We ran r2SCAN on SrZn2N2 (C2/m) and found that its conduction-band density-of-states effective mass is 0.14 m₀, its 300 K effective density of conduction-band states NC is 1.4e+18 per cm³, its energy distance from the lowest conduction band to the next is 2.12 eV, its effective mass of holes is 0.75 m₀, its hole DOS effective mass is 0.93 m₀ and its valence-band effective DOS at 300 K is 2.3e+19 per cm³.

When tetragonal ZnAlBS4 (I-4) is calculated with r2SCAN, the C11 is 105 GPa, the C12 is 36.3 GPa, the C13 is 60.2 GPa, the C33 is 98.0 GPa, the C44 is 55.0 GPa and the C66 is 40.6 GPa.

We ran r2SCAN+rVV10 on orthorhombic C2H2O4Pb (P212121) and found that its conduction-band effective mass is 7.70 m₀.

When monoclinic C5H4CaN2O5 (P21/c) is calculated with r2SCAN+rVV10, the mean Bader basin volume V_Bader of Ca is 12.1 Å³, the mean Bader basin volume V_Bader of C is 6.8 Å³, the mean Bader basin volume V_Bader of O is 15.8 Å³, the mean Bader basin volume V_Bader of N is 13.1 Å³ and the mean Bader basin volume V_Bader of H is 2.6 Å³.

We ran r2SCAN on orthorhombic Ba7Mg2Au2 (Cmmm) and found that its formation enthalpy is -0.27 eV/atom.

When orthorhombic Rb2AuAs (Cmcm) is calculated with r2SCAN+rVV10 shifted to the HSE06 gap, the computed onset–gap separation (E_onset − E_gap) is 0.51 eV, the direct absorption onset at α = 10 μm⁻¹ is 2.39 eV, the absorption coefficient at 589 nm from direct transitions is 1.8 per μm and the theoretical maximum power conversion efficiency of a 0.5 μm thick solar cell from direct absorption is 19.9 %.

We ran r2SCAN+rVV10 on orthorhombic Y4CuTe3 (Cmmm) and found that its atomic volume is 27.8 A^3/atom.

When CsCaPmBr6 (P-31c) is calculated with r2SCAN+rVV10 shifted to the HSE06 gap, the static refractive index n(0) is 1.71, the electronic dielectric constant is 2.93, the RI at 589 nm is 1.74, the long-wavelength birefringence is 0.002, the birefringence at 589 nm is 0.001 and the Abbe's number is 31.

We ran HSE06 on monoclinic C6H12Cl2CuN4O4 (P21/c) and found that its computed direct gap Eg^dir is 3.88 eV.

When triclinic Na2BaUF8 (P1) is calculated with r2SCAN+U shifted to the HSE06 gap, the refractive index at 589 nm for light polarized at 5° to a is 1.47, the index of refraction at 589 nm along a principal axis tilted 12° from b is 1.49 and the refractive index at 589 nm normal to the ab plane is 1.50.

We ran r2SCAN on monoclinic Ca2CuGa2 (C2/m) and found that its Ca 3d partial density of states at the Fermi level per eV per Ca atom is 0.38, its Cu 3d partial density of states at the Fermi level per eV per Cu atom is 0.10, its Ga 4s partial density of states at the Fermi level per eV per Ga atom is 0.030 and its Ga 4p partial density of states at the Fermi level per eV per Ga atom is 0.66.

When InF (Aem2) is calculated with r2SCAN+rVV10, the hole effective mass along b is 0.28 m₀, the hole effective mass along a is 1.5 m₀ and the mh* (∥ c) is 2.0 m₀.

We ran r2SCAN+rVV10 on Cs2Ag2ZrTe4 (C222) and found that its nearest-neighbour Zr–Te distance is 2.76 Å, its nearest-neighbour Ag–Te distance is 2.81 Å and its nearest-neighbour Cs–Te distance is 3.90 Å.

When monoclinic MgRh2Ge2 (P21/m) is calculated with r2SCAN, the maximum ρλ over the transport axes is 28.2 ×10⁻¹⁶ Ω m².

When monoclinic C18H26N2Se2Sn (C2) is calculated with r2SCAN+rVV10, the atomic volume is 9.9 A^3/atom.

When rhombohedral CsCo2PdBr8 (R-3) is calculated with r2SCAN+U+rVV10, the conduction-band effective mass is 6.60 m₀.